Relaxed structures from a DFT study of an O vacancy near the interface of Al2O3 on Ge(001)

They can include metastable forms and reference structures, such as a clean host or a free molecule. Learned potentials proposed many of the starting structures, and made any amorphous part.

A reaction's end (Al52Ge96H5O89, charge +1), relaxed in r2SCAN:
242
Lattice="11.3521 0 0 0 11.3521 0 0.9681 0.4424 29.8057" pbc="T T T"
O 8.519 8.77 0.071
Ge 5.013 10.584 0.449
Ge 2.05 1.953 0.51
Ge 4.392 4.235 0.497
Ge 7.475 1.435 0.682
Ge 10.584 4.883 0.732
Ge 1.063 6.544 0.822
Ge 7.46 7.465 0.832
Ge 9.871 9.731 0.882
Ge 3.341 0.326 1.9
Ge 5.974 2.941 1.922
Ge 0.288 3.035 1.909
Ge 3.071 5.748 1.959
Ge 5.83 8.809 1.988
Ge 8.843 5.866 2.1
Ge 0.236 8.484 2.069
Ge 8.761 0.08 2.197
Ge 1.751 10.129 3.223
Ge 4.465 7.26 3.334
Ge 10.282 1.561 3.388
Ge 7.336 4.42 3.37
Ge 4.631 1.604 3.503
Ge 1.753 4.307 3.459
Ge 7.331 10.011 3.549
Ge 10.184 7.243 3.621
Ge 0.36 0.143 4.778
Ge 8.801 2.984 4.779
Ge 5.931 5.862 4.781
Ge 3.082 8.689 4.763
Ge 5.977 0.139 4.914
Ge 3.156 2.954 4.904
Ge 0.312 5.752 4.865
Ge 8.768 8.655 4.976
Ge 1.698 7.247 6.235
Ge 4.518 10.056 6.245
Ge 1.733 1.525 6.286
Ge 7.418 1.574 6.272
Ge 4.554 4.436 6.252
Ge 10.217 4.364 6.252
Ge 7.342 7.205 6.305
Ge 10.253 10.114 6.251
Ge 8.841 0.161 7.69
Ge 0.283 2.957 7.671
Ge 5.973 3.001 7.659
Ge 3.13 5.841 7.665
Ge 8.803 5.782 7.668
Ge 0.275 8.65 7.661
Ge 5.935 8.658 7.682
Ge 3.14 11.458 7.691
Ge 4.57 1.549 9.085
Ge 10.242 1.567 9.123
Ge 1.709 4.397 9.084
Ge 7.397 4.384 9.092
Ge 4.535 7.244 9.099
Ge 10.21 7.215 9.091
Ge 1.702 10.053 9.075
Ge 7.391 10.073 9.087
Ge 6.01 0.165 10.526
Ge 3.113 2.938 10.496
Ge 8.789 2.964 10.516
Ge 5.993 5.836 10.469
Ge 11.647 5.813 10.524
Ge 3.097 8.646 10.492
Ge 8.786 8.626 10.513
Ge 11.679 11.486 10.492
Ge 4.581 4.386 11.818
Ge 10.21 4.369 11.916
Ge 4.516 10.083 11.857
Ge 10.241 10.079 11.858
Ge 1.713 1.516 11.98
Ge 7.435 1.561 12.005
Ge 7.355 7.22 11.969
Ge 1.697 7.268 11.957
Ge 3.179 5.774 13.224
Ge 5.958 3.047 13.325
Ge 5.878 8.695 13.303
Ge 11.545 2.881 13.36
Ge 8.812 5.773 13.354
Ge 11.627 8.751 13.352
Ge 3.18 11.444 13.392
Ge 8.913 11.438 13.363
Ge 1.736 4.335 14.56
Ge 4.504 7.189 14.716
Ge 10.181 7.319 14.703
Ge 7.316 10.123 14.668
Ge 4.68 1.509 14.755
Ge 7.484 4.276 14.835
Ge 1.708 10.107 14.892
Ge 10.269 1.454 14.982
Ge 11.763 5.897 15.837
Ge 6.527 0.62 16.048
Ge 2.978 2.762 15.965
Ge 6.292 6.06 15.965
Ge 8.553 8.603 16.062
Ge 8.334 2.365 16.184
Ge 2.841 8.336 16.159
Ge 0.637 0.349 16.529
O 7.452 7.252 16.706
O 1.524 7.062 16.822
O 1.749 1.846 17.037
H 11.078 5.183 17.014
O 9.081 9.533 17.416
H 6.112 0.277 17.474
O 3.365 3.655 17.478
O 3.637 9.11 17.478
O 6.139 3.171 17.606
O 5.682 5.889 17.664
O 8.757 2.519 17.908
Al 4.946 4.285 18.121
O 11.701 10.977 18.064
O 6.501 9.175 18.276
Al 1.841 3.163 18.53
Al 6.612 7.345 18.542
Al 1.024 6.788 18.587
Al 4.799 9.154 18.741
O 1.723 5.137 18.844
O 11.451 3.128 18.896
Al 6.983 2.426 18.982
Al 8.342 9.362 19.032
O 1.322 8.343 19.21
O 10.783 6.247 19.314
Al 9.925 2.303 19.425
O 8.162 7.552 19.382
Al 11.718 9.783 19.389
O 5.821 1.251 19.539
O 5.082 7.628 19.593
O 4.401 4.661 19.723
O 10.081 9.173 19.842
Al 11.226 4.622 20.017
O 4.483 10.322 20.018
O 8.305 1.801 20.07
O 2.508 3.002 20.198
O 6.924 3.783 20.193
O 7.747 10.589 20.221
Al 2.724 4.896 20.339
Al 9.805 7.442 20.327
Al 6.048 11.189 20.431
O 10.431 0.762 20.51
O 9.787 3.774 20.58
O 1.391 10.682 20.686
Al 5.528 4.343 21.051
O 3.036 6.49 21.13
Al 3.094 10.411 21.128
Al 8.755 0.436 21.166
O 1.076 4.976 21.302
Al 4.608 7.432 21.314
Al 8.256 3.297 21.359
Al 11.725 0.466 21.648
O 5.641 5.97 21.674
O 11.201 7.39 21.712
O 8.794 7.043 21.822
Al 2.765 2.388 21.873
Al 1.437 6.635 21.916
O 3.423 8.901 22.035
O 3.417 0.607 22.058
O 4.575 3.26 22.062
O 6.176 8.269 22.149
O 1.012 1.941 22.315
Al 7.133 6.675 22.294
O 6.141 11.151 22.263
O 8.568 1.764 22.398
O 7.652 4.525 22.503
H 8.97 10.516 22.499
Al 10.055 7.146 23.046
Al 4.756 0.435 23.224
O 11.356 10.952 23.163
Al 6.226 9.569 23.288
O 2.613 3.276 23.499
O 1.736 6.871 23.598
Al 4.339 3.436 23.826
Al 3.448 8.802 23.823
Al 0.917 2.729 24.028
O 7.349 6.495 24.043
O 4.731 10.195 24.043
Al 9.87 10.326 24.002
Al 8.79 1.901 24.11
O 9.979 8.52 24.144
Al 7.181 4.622 24.177
O 10.411 5.842 24.225
O 4.806 1.782 24.334
O 10.272 2.896 24.345
O 4.388 7.504 24.393
O 5.34 4.747 24.545
O 7.334 2.788 24.59
Al 1.016 10.981 24.627
Al 0.802 5.985 24.712
O 2.378 9.899 24.73
O 7.028 9.148 24.857
O 8.948 11.625 24.86
O 1.326 1.289 25.074
O 0.869 4.278 25.149
Al 9.958 4.398 25.346
Al 7.614 7.51 25.421
Al 4.925 6.295 25.468
O 11.101 10.148 25.569
O 8.189 4.715 25.721
Al 10.703 8.287 25.937
Al 5.148 1.486 26.09
O 12.026 7.023 26.138
O 6.548 0.391 26.172
O 3.699 0.56 26.445
Al 7.292 3.251 26.354
O 9.039 7.694 26.407
Al 6.391 10.004 26.358
Al 3.245 10.124 26.367
O 6.327 6.908 26.516
O 2.763 3.097 26.654
O 3.785 5.861 26.744
Al 8.384 11.722 26.662
Al 2.121 1.447 26.803
O 5.631 2.998 26.84
Al 0.916 3.837 26.941
O 8.467 2.158 26.969
O 10.46 4.037 27.006
O 2.795 8.479 26.968
O 4.869 9.625 27.058
O 1.668 10.957 27.223
Al 2.149 6.826 27.287
O 7.929 9.994 27.306
O 9.969 0.422 27.513
O 11.938 2.176 27.518
Al 11.24 10.605 27.456
Al 3.47 4.336 27.625
O 10.723 8.93 27.653
Al 10.127 2.292 27.762
O 1.769 5.087 27.856
Al 8.988 8.701 27.965
Al 6.384 6.834 28.32
Al 3.878 8.615 28.472
O 6.247 5.192 28.899
O 7.996 7.486 28.9
H 5.522 10.537 28.908
O 2.631 1.349 28.959
O 2.537 7.324 28.985
Al 2.113 11.036 28.999
O 5.238 7.788 29.128
H 10.974 5.063 29.161
O 11.739 10.843 29.309
O 9.626 2.595 29.443
O 3.952 3.767 29.373
O 3.254 9.909 29.488
O 7.309 0.752 29.682

A reaction's end (Al52Ge96H5O89, charge +1), relaxed in r2SCAN:
242
Lattice="11.3521 0 0 0 11.3521 0 0.9681 0.4424 29.8057" pbc="T T T"
O 8.509 8.757 0.094
Ge 1.992 1.934 0.51
Ge 4.978 10.626 0.455
Ge 4.346 4.193 0.582
Ge 7.44 1.449 0.654
Ge 10.515 4.922 0.731
Ge 1.012 6.557 0.823
Ge 7.415 7.489 0.917
Ge 9.859 9.737 0.928
Ge 3.293 0.353 1.92
Ge 0.212 3.055 1.883
Ge 5.944 2.93 1.96
Ge 3.01 5.763 1.968
Ge 5.77 8.863 2.007
Ge 8.794 5.886 2.14
Ge 0.204 8.49 2.106
Ge 8.712 0.111 2.182
Ge 1.682 10.177 3.24
Ge 4.384 7.311 3.331
Ge 10.197 1.617 3.38
Ge 7.259 4.461 3.389
Ge 4.564 1.639 3.532
Ge 1.666 4.34 3.454
Ge 7.268 10.072 3.556
Ge 10.12 7.28 3.651
Ge 0.274 0.212 4.763
Ge 8.72 3.038 4.785
Ge 5.849 5.925 4.775
Ge 3.01 8.744 4.768
Ge 5.907 0.187 4.934
Ge 3.075 3.01 4.907
Ge 0.24 5.793 4.884
Ge 8.698 8.719 4.981
Ge 4.456 4.519 6.243
Ge 1.61 7.323 6.237
Ge 10.161 10.207 6.244
Ge 1.627 1.597 6.275
Ge 7.326 1.653 6.279
Ge 10.116 4.431 6.257
Ge 7.245 7.284 6.295
Ge 4.428 10.123 6.25
Ge 5.869 3.092 7.646
Ge 11.538 8.752 7.644
Ge 3.03 0.184 7.672
Ge 8.743 0.251 7.692
Ge 11.534 3.037 7.665
Ge 3.041 5.929 7.666
Ge 8.703 5.872 7.655
Ge 5.843 8.738 7.682
Ge 4.426 1.658 9.045
Ge 10.138 1.662 9.123
Ge 1.589 4.503 9.063
Ge 7.28 4.491 9.073
Ge 4.431 7.348 9.102
Ge 10.097 7.342 9.051
Ge 1.606 10.145 9.081
Ge 7.271 10.182 9.08
Ge 11.586 0.244 10.489
Ge 5.837 0.272 10.479
Ge 2.979 3.047 10.468
Ge 8.673 3.087 10.486
Ge 5.883 5.949 10.466
Ge 11.54 5.966 10.472
Ge 2.993 8.742 10.514
Ge 8.69 8.756 10.487
Ge 4.403 4.536 11.781
Ge 10.101 4.544 11.833
Ge 10.134 10.201 11.846
Ge 7.245 1.688 11.905
Ge 7.237 7.381 11.938
Ge 4.361 10.225 11.886
Ge 1.582 1.667 11.982
Ge 1.563 7.384 11.977
Ge 8.77 0.295 13.223
Ge 5.783 3.186 13.228
Ge 11.348 3.04 13.285
Ge 3.023 5.876 13.266
Ge 8.719 5.947 13.282
Ge 5.762 8.834 13.302
Ge 11.553 8.92 13.385
Ge 2.972 11.548 13.444
Ge 1.569 4.4 14.594
Ge 7.262 10.291 14.579
Ge 4.556 1.643 14.687
Ge 7.329 4.458 14.663
Ge 4.335 7.363 14.722
Ge 10.098 7.449 14.689
Ge 10.272 1.428 14.825
Ge 1.395 10.38 15.068
Ge 8.32 2.559 15.84
Ge 6.468 0.806 15.909
Ge 11.667 6.047 15.894
Ge 6.18 6.234 15.894
Ge 2.864 2.806 15.99
Ge 8.488 8.777 16.014
Ge 2.699 8.565 16.213
O 7.306 7.467 16.671
O 1.409 7.221 16.973
H 10.953 5.348 17.059
H 6.09 0.388 17.321
O 1.935 1.89 17.27
Ge 11.732 11.554 17.256
O 3.305 3.927 17.371
O 9.043 9.604 17.44
O 8.641 3.17 17.549
O 6.012 3.225 17.61
O 5.674 5.975 17.642
O 3.622 9.032 17.611
Al 4.883 4.403 18.031
O 0.959 10.267 18.325
Al 1.935 3.231 18.507
Al 6.603 7.387 18.499
O 6.507 9.275 18.484
Al 7.06 2.426 18.744
Al 1.082 6.79 18.679
Al 9.822 2.889 18.808
O 11.509 3.312 18.776
Al 4.779 9.153 18.844
O 1.784 5.177 18.982
Al 8.404 9.312 19.055
O 6.106 1.087 19.267
O 10.806 6.254 19.329
O 8.72 1.692 19.441
O 8.145 7.496 19.373
O 5.099 7.595 19.63
O 4.418 4.586 19.704
O 10.13 8.99 19.827
Al 11.832 9.549 19.823
O 1.457 7.942 19.949
Al 11.354 4.686 20.019
O 4.584 10.277 20.209
O 2.481 3.002 20.266
O 7.007 3.488 20.252
Al 9.753 7.341 20.323
O 7.904 10.541 20.345
Al 6.188 11.124 20.287
O 9.767 3.923 20.372
Al 2.775 4.847 20.463
Al 8.994 0.538 20.686
O 10.624 11.467 20.684
Al 5.558 4.17 20.95
O 1.552 10.415 21.054
Al 8.405 3.394 21.323
O 3.205 6.331 21.349
Al 4.73 7.268 21.323
O 1.078 5.098 21.373
Al 3.258 10.291 21.382
O 5.808 5.784 21.577
Al 1.477 6.895 21.621
O 8.794 7.007 21.842
O 11.161 7.46 21.837
Al 11.842 11.6 21.84
Al 2.813 2.277 21.883
O 6.199 0.403 22.036
O 8.631 1.701 22.114
O 4.63 3.165 22.053
O 3.489 0.542 22.194
H 6.947 1.014 22.176
O 3.502 8.733 22.21
Al 7.193 6.544 22.313
O 6.138 8.073 22.298
O 1.063 1.801 22.358
O 7.879 4.533 22.528
Al 10.021 7.127 23.086
Al 4.912 0.43 23.273
O 11.376 10.828 23.362
O 2.659 3.211 23.481
O 1.786 6.99 23.544
Al 4.38 3.365 23.812
Al 8.879 1.794 23.926
Al 2.985 8.275 23.854
Al 5.756 8.736 23.862
Al 0.995 2.628 24.023
Al 7.237 4.529 24.141
O 7.345 6.407 24.092
O 5.051 10.286 24.093
O 10.337 2.796 24.222
O 10.454 5.787 24.192
O 9.913 8.439 24.273
Al 10.043 10.195 24.327
O 4.887 1.771 24.387
O 7.442 2.683 24.457
O 5.383 4.688 24.506
O 4.495 7.546 24.507
Al 0.849 5.926 24.594
O 2.488 9.779 24.705
O 8.964 11.515 24.732
Al 1.142 10.895 24.771
O 1.397 1.226 25.124
O 0.911 4.225 25.082
O 6.989 8.804 25.136
Al 10.037 4.293 25.261
Al 5.004 6.158 25.541
Al 7.714 7.223 25.598
O 8.26 4.614 25.65
O 11.212 9.996 25.69
Al 5.229 1.394 26.117
O 12.105 6.931 26.061
Al 10.745 8.117 26.072
O 6.639 11.65 26.232
Al 7.393 3.132 26.271
Al 3.371 10.034 26.343
O 3.767 0.483 26.459
Al 6.482 9.909 26.461
O 6.383 6.617 26.615
O 9.129 7.49 26.564
O 2.806 3.055 26.665
O 3.763 5.777 26.705
Al 8.447 11.645 26.674
O 5.764 2.911 26.795
Al 2.203 1.392 26.895
O 8.588 2.069 26.858
Al 0.954 3.777 26.907
O 10.508 3.953 26.919
O 2.864 8.382 26.906
O 4.935 9.531 27.1
O 1.727 10.874 27.225
Al 2.165 6.76 27.288
O 8.065 9.919 27.323
O 11.991 2.135 27.539
O 10.06 11.692 27.459
Al 11.311 10.498 27.555
Al 10.187 2.227 27.744
Al 3.435 4.302 27.681
O 10.796 8.809 27.744
O 1.751 5.041 27.846
Al 9.048 8.616 28.088
Al 6.41 6.706 28.424
Al 3.887 8.529 28.48
O 2.679 1.292 28.921
H 5.48 10.574 28.918
O 6.266 5.084 29.001
O 2.486 7.307 28.962
O 7.976 7.449 28.974
Al 2.167 10.975 29.024
H 10.915 5.145 29.145
O 5.208 7.659 29.128
O 11.785 10.801 29.335
O 9.591 2.562 29.373
O 3.918 3.742 29.379
O 3.292 9.831 29.481
O 7.275 0.776 29.633

A reaction's end (Al52Ge96H5O89, charge +1), relaxed in r2SCAN:
242
Lattice="11.3521 0 0 0 11.3521 0 0.9681 0.4424 29.8057" pbc="T T T"
O 8.547 8.768 0.093
Ge 2.09 1.992 0.445
Ge 5.076 10.624 0.42
Ge 4.417 4.239 0.459
Ge 7.457 1.485 0.607
Ge 10.614 4.94 0.711
Ge 1.081 6.619 0.738
Ge 7.468 7.484 0.908
Ge 9.908 9.742 0.935
Ge 3.355 0.347 1.832
Ge 0.314 3.06 1.848
Ge 5.968 2.949 1.913
Ge 3.09 5.797 1.875
Ge 5.851 8.875 2.008
Ge 8.779 0.152 2.14
Ge 8.867 5.871 2.106
Ge 0.269 8.494 2.1
Ge 1.781 10.166 3.218
Ge 4.468 7.298 3.307
Ge 10.303 1.617 3.36
Ge 1.767 4.361 3.401
Ge 7.345 4.434 3.357
Ge 4.616 1.618 3.481
Ge 7.358 10.091 3.538
Ge 10.195 7.259 3.631
Ge 0.365 0.175 4.746
Ge 3.081 8.705 4.746
Ge 8.8 3.001 4.76
Ge 5.931 5.889 4.751
Ge 5.972 0.18 4.91
Ge 3.154 3 4.866
Ge 0.327 5.772 4.859
Ge 8.784 8.709 4.96
Ge 10.216 4.389 6.24
Ge 4.559 4.469 6.231
Ge 1.709 7.278 6.229
Ge 4.517 10.078 6.234
Ge 10.272 10.16 6.245
Ge 1.734 1.569 6.263
Ge 7.424 1.612 6.266
Ge 7.343 7.249 6.279
Ge 5.965 3.031 7.64
Ge 3.127 5.858 7.645
Ge 0.277 8.676 7.641
Ge 3.138 0.142 7.677
Ge 8.837 0.189 7.675
Ge 0.281 2.985 7.667
Ge 8.802 5.821 7.654
Ge 5.936 8.689 7.679
Ge 4.573 1.586 9.079
Ge 10.233 1.594 9.12
Ge 1.714 4.431 9.08
Ge 7.385 4.417 9.079
Ge 4.528 7.263 9.087
Ge 10.215 7.256 9.083
Ge 1.691 10.088 9.066
Ge 7.398 10.109 9.086
Ge 6.003 0.19 10.517
Ge 11.663 0.164 10.496
Ge 3.097 2.955 10.483
Ge 8.777 2.998 10.511
Ge 11.63 5.83 10.512
Ge 5.982 5.86 10.467
Ge 8.778 8.649 10.503
Ge 3.086 8.67 10.479
Ge 4.574 4.398 11.821
Ge 4.506 10.112 11.846
Ge 10.193 4.403 11.927
Ge 1.678 7.288 11.95
Ge 10.217 10.113 11.87
Ge 1.692 1.56 11.986
Ge 7.423 1.591 12.01
Ge 7.351 7.249 11.963
Ge 3.149 5.777 13.22
Ge 5.85 8.694 13.271
Ge 11.484 2.88 13.373
Ge 5.957 3.074 13.353
Ge 8.774 5.781 13.361
Ge 11.605 8.767 13.354
Ge 3.143 11.464 13.357
Ge 8.883 11.468 13.395
Ge 1.678 4.352 14.559
Ge 4.638 1.519 14.735
Ge 4.497 7.194 14.697
Ge 10.141 7.341 14.703
Ge 7.263 10.126 14.658
Ge 7.517 4.262 14.905
Ge 1.715 10.118 14.878
Ge 10.238 1.468 15.076
Ge 11.705 5.913 15.833
Ge 2.904 2.738 15.929
Ge 6.265 6.058 15.949
Ge 6.407 0.562 16.068
Ge 2.851 8.354 16.131
Ge 8.517 8.633 16.06
Ge 8.244 2.266 16.296
Ge 0.607 0.267 16.553
O 7.352 7.319 16.745
O 1.461 7.113 16.834
H 11.036 5.208 17.027
O 1.752 1.759 17.083
O 3.274 3.646 17.48
O 3.611 9.101 17.509
O 9.04 9.539 17.454
H 5.921 11.511 17.457
O 5.993 3.038 17.701
O 5.662 5.849 17.667
O 8.607 2.307 18.147
Al 4.872 4.273 18.079
O 11.766 10.909 18.129
O 6.49 9.244 18.422
Al 1.837 3.001 18.502
Al 1.022 6.863 18.55
Al 6.587 7.355 18.513
Al 4.758 9.179 18.768
O 11.446 3.118 18.872
O 1.623 5.179 18.893
Al 8.299 9.38 19.048
Al 6.91 2.424 19.064
O 10.773 6.366 19.287
O 8.131 7.567 19.403
O 1.369 8.306 19.396
Al 11.74 9.748 19.437
Al 9.915 2.404 19.459
O 5.048 7.617 19.573
O 4.297 4.665 19.683
O 5.945 1.228 19.855
Al 11.327 4.733 19.85
O 10.069 9.214 19.896
O 6.841 4.029 20.016
O 4.424 10.299 20.099
O 2.459 2.962 20.211
Al 2.659 4.871 20.335
Al 9.768 7.481 20.312
O 9.815 4.022 20.423
O 7.78 10.604 20.37
O 10.395 0.839 20.493
O 8.281 2.132 20.509
Al 5.998 11.078 20.634
O 1.354 10.651 20.788
Al 5.42 4.369 20.978
Al 8.722 0.547 21.051
Al 8.23 3.84 21.058
O 3.036 6.455 21.166
Al 3.064 10.378 21.244
O 1.029 5.004 21.31
Al 4.601 7.41 21.28
Al 11.667 0.419 21.695
O 5.629 5.948 21.672
Al 1.396 6.677 21.807
O 8.76 7.085 21.816
O 11.178 7.444 21.776
Al 2.76 2.33 21.873
O 4.588 3.248 22.034
O 3.391 8.847 22.129
O 3.383 0.571 22.177
O 6.083 8.242 22.173
O 0.965 1.903 22.327
Al 7.093 6.73 22.293
O 5.959 10.924 22.425
O 7.73 4.636 22.468
H 9.708 1.766 22.557
O 9.005 1.116 22.747
Al 9.993 7.173 23.053
O 11.246 10.912 23.232
Al 4.724 0.382 23.384
O 2.628 3.248 23.462
O 1.799 6.927 23.562
Al 5.766 9.201 23.61
Al 4.36 3.422 23.803
Al 2.947 8.318 23.792
Al 0.958 2.691 24.025
O 7.338 6.519 24.045
Al 7.191 4.628 24.119
O 10.439 5.845 24.169
O 9.89 8.511 24.187
O 10.269 2.846 24.314
O 4.506 7.681 24.338
Al 9.952 10.271 24.302
O 4.835 1.812 24.381
Al 8.8 1.784 24.501
O 7.34 2.791 24.459
O 5.354 4.779 24.471
O 4.727 10.355 24.515
O 2.319 9.777 24.576
Al 0.806 5.977 24.67
Al 1.051 10.945 24.693
O 6.979 9.048 24.946
O 8.888 11.429 25.044
O 1.352 1.264 25.056
O 0.893 4.278 25.07
Al 9.984 4.387 25.281
Al 4.999 6.338 25.421
Al 7.672 7.463 25.481
O 8.215 4.707 25.639
O 11.138 10.088 25.642
Al 10.729 8.248 26.05
Al 3.587 10.056 26.04
Al 5.164 1.473 26.144
O 12.078 7.044 26.059
O 6.594 0.414 26.339
Al 7.321 3.259 26.279
O 3.718 0.521 26.439
Al 6.474 10.001 26.405
O 6.364 6.835 26.517
O 9.089 7.635 26.48
O 8.644 2.136 26.567
O 2.787 3.092 26.607
O 3.777 5.857 26.582
O 2.944 8.467 26.748
O 5.704 3.002 26.815
Al 2.155 1.422 26.859
Al 0.958 3.86 26.896
O 10.499 4.086 26.928
Al 8.384 11.662 26.86
O 4.986 9.595 27.112
Al 2.218 6.863 27.213
O 1.609 11.005 27.199
O 7.989 9.939 27.367
O 11.945 2.217 27.468
O 9.977 0.442 27.63
Al 3.49 4.362 27.562
Al 11.262 10.613 27.588
Al 10.17 2.34 27.701
O 10.761 8.914 27.716
O 1.807 5.132 27.767
Al 9.031 8.665 28.084
Al 6.41 6.798 28.343
Al 3.915 8.657 28.384
O 2.653 1.377 28.866
O 6.323 5.145 28.863
O 2.451 7.47 28.863
H 5.592 10.497 28.912
Al 2.177 11.038 28.941
O 7.984 7.485 28.954
H 10.996 5.138 29.137
O 5.159 7.675 29.06
O 9.425 2.732 29.235
O 3.986 3.815 29.259
O 3.327 9.93 29.424
O 11.81 10.832 29.354
O 7.363 0.776 29.526
